Formula & System & Functional & Remark & Standard deviation over atoms of the initial-state Zn 1s shift [eV] & Lowest initial-state Zn 1s binding-energy shift (relative to their mean) [eV] & Highest initial-state Zn 1s binding-energy shift (relative to their mean) [eV] \\
\hline
amorphous InGaZnO4 (cooled at 3 K/ps) & 24 Zn atoms, defect-free, quenched sample 3 & DFT (r2SCAN) & not checked against measurements; a learned potential made the glass & 0.25 & -0.49 & 0.41 \\